DFT results

Q: What does DD-RSH-CAM+SOC give for LaBrI2 (P21/m)?
A: The theoretical smallest direct gap is 3.783 eV.